Calculated properties

According to band alignment (HSE06, as a correction to r2SCAN+rVV10), the (001) surface of CuAl3P2Se2 in P-4m2 has a HSE06 min(CBO, VBO) vs. CdTe of -0.33 eV, a hybrid-functional (HSE06) hole barrier ΔEv from CdTe for the most stable surface of -0.33 eV and an electron injection barrier from CdTe at the most stable face (HSE06) of 0.64 eV.

At the band alignment (HSE06, as a correction to r2SCAN+rVV10) level, the RbAu(SeO₄)₂ (10-1) surface in C2/m shows a HSE06 min(CBO, VBO) vs. CdTe of -1.71 eV, a hybrid-functional (HSE06) hole barrier ΔEv from CdTe for the most stable surface of 3.25 eV and an electron injection barrier from CdTe at the most stable face (HSE06) of -1.71 eV.